Crystal, Symmetry, Theory, Conduction-band effective mass [m0]
K1 O3 P1, R3m, GGA-PBEsol, 0.64